DFT results

At the r2SCAN+U level, IrCu2Cs2O6 (space group R-3m, no. 166) shows an average Bader volume per Cs atom of 30.5 Å3, an average Bader volume per Cu atom of 14.3 Å3, an average Bader volume per Ir atom of 10.4 Å3 and an average Bader volume per O atom of 13.6 Å3.
At the r2SCAN level, Zn4PdRh3 (space group P4/mmm, no. 123) shows an electronic density of states at the Fermi level N(EF) of 0.37 per eV per atom.